First-principles data

PBEsol run on CsCl-type CsAu (Pm-3m) finished: birefringence Δn (ne − no) = 0.000